Calculated properties

1. orthorhombic RuB2 in Pmmn, point defect Ga_B, 12.5% Ga: PBEsol density of states within about 0.4 eV of the Fermi energy 0.270 states/eV per atom
2. monoclinic PtCo2Ni2Al5 in Cm: PBEsol density of states within about 0.4 eV of the Fermi energy 0.607 states/eV per atom, spin polarisation of the electronic states near the Fermi level -4.48 %, max. atomic spin moment ms 0.212 μ_B
3. triclinic Ta2TiPt2Se10 in P1: OFR2 density of states within about 0.4 eV of the Fermi energy 0.343 states/eV per atom
4. tetragonal La2Co3CuAs4 in P-4m2: LDA density of states within about 0.4 eV of the Fermi energy 0.662 states/eV per atom, spin polarisation of the electronic states near the Fermi level -20.50 %, max. atomic spin moment ms 0.698 μ_B
5. tetragonal W3P in I-42m, point defect Se_P, 12.5% Se: r2SCAN+SOC density of states within about 0.4 eV of the Fermi energy 0.589 states/eV per atom
6. tetragonal Ba2MgAu4Ge3 in P-4m2: r²SCAN density of states within about 0.4 eV of the Fermi energy 0.415 states/eV per atom
7. monoclinic Li3Ag2O4 in C2/m: PBEsol density of states within about 0.4 eV of the Fermi energy 0.430 states/eV per atom
8. tetragonal SrAlGa5 in P4mm: r²SCAN density of states within about 0.4 eV of the Fermi energy 0.282 states/eV per atom
9. orthorhombic NiAu4Cu3 in Pmmm: HISS density of states within about 0.4 eV of the Fermi energy 0.242 states/eV per atom
10. orthorhombic Sc3IrO7 in C2221, point defect Sc_Ir^0, 44-atom cell: PBEsol (remark: not the ground state) density of states within about 0.4 eV of the Fermi energy 0.324 states/eV per atom, spin polarisation of the electronic states near the Fermi level -6.95 %, net μ_spin per cell 5.481 μ_B, max. atomic spin moment ms 0.765 μ_B
11. tetragonal MgZr2Ir3 in P4/mmm: PBEsol density of states within about 0.4 eV of the Fermi energy 0.520 states/eV per atom
12. Sc6ZnIn in P4/mmm, neutral Sc vacancy (next to 4 In and 8 Sc), 32-atom cell: r2SCAN+SOC density of states within about 0.4 eV of the Fermi energy 1.268 states/eV per atom
13. tetragonal Ca2Ir4ZnGe3 in P-4m2: r²SCAN density of states within about 0.4 eV of the Fermi energy 0.352 states/eV per atom
14. tetragonal BaAu3Si in P4/nmm: PBEsol density of states within about 0.4 eV of the Fermi energy 0.425 states/eV per atom
15. monoclinic W2V2S7Se in Cm, point defect v_W^0 (next to 5 S and 1 Se), 24-atom cell: r2SCAN+D3(BJ) density of states within about 0.4 eV of the Fermi energy 0.292 states/eV per atom, spin polarisation of the electronic states near the Fermi level -31.10 %, net μ_spin per cell 3.888 μ_B, max. atomic spin moment ms 0.961 μ_B
16. monoclinic La4BiAs2Te in P2/m: HSE12s density of states within about 0.4 eV of the Fermi energy 0.278 states/eV per atom
17. tetragonal Sc2CuGa2 in P4/mbm, point defect V_Sc^0, 30-atom cell: r2SCAN+SOC density of states within about 0.4 eV of the Fermi energy 0.653 states/eV per atom
18. trigonal Y3Pt2Au3 in P31m, point defect Gd_Y, 1 in 9: AM05+U density of states within about 0.4 eV of the Fermi energy 0.561 states/eV per atom, spin polarisation of the electronic states near the Fermi level 1.81 %, net μ_spin per cell 7.242 μ_B, max. atomic spin moment ms 6.922 μ_B
19. tetragonal Ba2AuSb in P4/mmm, point defect Ca_Ba, 1 in 16: HSE06 density of states within about 0.4 eV of the Fermi energy 0.274 states/eV per atom
20. monoclinic Nb5AlSn2 in C2/c: r²SCAN (remark: doubtful: the cells may differ in a second way, such as a distortion that only some of them made, so their differences needn't come from the stated change) density of states within about 0.4 eV of the Fermi energy 0.586 states/eV per atom
21. tetragonal ScHf2Si2 in P4/mbm, point defect As_Si, 1 in 12: r2SCAN+SOC density of states within about 0.4 eV of the Fermi energy 0.706 states/eV per atom
22. monoclinic PbSn2HgTe4 in P2/m: rev-vdW-DF2 density of states within about 0.4 eV of the Fermi energy 0.371 states/eV per atom
23. monoclinic Sr2Mg2Zn3AuGa4 in Cm: PBEsol density of states within about 0.4 eV of the Fermi energy 0.392 states/eV per atom, mixing energy relative to SrMgZn2Ga2 and SrMgAu2Ga2 in the P-3m1 structure 0.793 meV per atom
24. NiRh2S4 in I41/amd: PBEsol density of states within about 0.4 eV of the Fermi energy 0.577 states/eV per atom
25. Mn2CoPtNi8 in P2/m: r²SCAN density of states within about 0.4 eV of the Fermi energy 0.804 states/eV per atom, spin polarisation of the electronic states near the Fermi level -54.08 %, max. atomic spin moment ms 3.645 μ_B
26. tetragonal Y2BiO2 in I4/mmm: PBEsol density of states within about 0.4 eV of the Fermi energy 0.124 states/eV per atom
27. Co2Sn13 in P-1, Pb substituting for Sn (site 1 of 7), 1 in 26: PBEsol density of states within about 0.4 eV of the Fermi energy 0.450 states/eV per atom
28. B2 PdCu in Pm-3m, Hf substituting for Pd, 1 in 16: PBEsol (remark: doubtful: the average over energy may be far from the value at the Fermi level itself, and can even change the other way) density of states within about 0.4 eV of the Fermi energy 0.476 states/eV per atom
29. YCu4Ga8 in C2/m, neutral Ga vacancy (site 3 of 4), 26-atom cell: HISS density of states within about 0.4 eV of the Fermi energy 0.234 states/eV per atom
30. rhombohedral Mn4CrSe8 in R-3m, point defect V_Se^0 (4-fold site), 26-atom cell: r²SCAN density of states within about 0.4 eV of the Fermi energy 0.349 states/eV per atom, spin polarisation of the electronic states near the Fermi level 59.43 %, net μ_spin per cell 37.9 μ_B, max. atomic spin moment ms 4.239 μ_B
31. hexagonal CoPdNi2 in P-6m2, point defect Zn_Pd, 1 in 9: PBEsol density of states within about 0.4 eV of the Fermi energy 1.186 states/eV per atom, spin polarisation of the electronic states near the Fermi level -64.73 %, max. atomic spin moment ms 1.819 μ_B
32. orthorhombic Pb2CuO3 in Immm: HSE06 density of states within about 0.4 eV of the Fermi energy 0.116 states/eV per atom